{"compound": "electron-impact polar dissociation of Sn(SiH3) gas to SiH3⁻ + Sn⁺", "method": "PBE0-D3(BJ)//ωB97X-D3(BJ)", "remark": "not checked against measurements", "thermodynamic threshold energy at 0 K [eV]": 8.00}
{"compound": "gas-phase dissociative ionization e⁻ + PhNO2 → Ph⁺ + NO2 + 2 e⁻", "system": "parent molecule: nitrobenzene", "method": "CCSD(T)//ωB97X-D3(BJ)", "thermodynamic threshold energy at 0 K [eV]": 11.38}
{"compound": "the gas-phase dissociative ionization e⁻ + SeO(OH) → SeO⁺ + OH + 2 e⁻", "method": "r2SCAN-D4//ωB97X-D3(BJ)", "remark": "not checked against measurements", "thermodynamic threshold energy at 0 K [eV]": 12.71}
{"compound": "gas-phase dissociative electron attachment e⁻ + SiMe3Br → SiMe2Br⁻ + CH3", "method": "r2SCAN-D4//ωB97X-D3(BJ)", "remark": "not checked against measurements", "thermodynamic threshold energy at 0 K [eV]": 2.16}